Calculated properties

tetragonal TiH2, P = 6 GPa by GGA-PBEsol -> density of electronic states g(E) within roughly 0.2 eV on either side of the Fermi level 0.331 states/eV per atom, polycrystalline shear modulus in the Voigt-Reuss-Hill approximation 32.56 GPa, Hill-averaged Young's modulus 91.92 GPa, C11 276.8 GPa, C12 125.1 GPa, C13 145.0 GPa
B2 MgAg (Pm-3m), P = 5 GPa by DFT-LDA -> density of electronic states g(E) within roughly 0.2 eV on either side of the Fermi level 0.259 states/eV per atom, average band velocity magnitude at EF 12.95 10⁵ m/s